* Cu4In2SnSb [Pm]: HSE06 formation energy 0.0 eV per atom
* RhGaSe3, neutral Rh vacancy in a sheet, 20-atom cell: LDA (remark: doubtful) work function 5.5 eV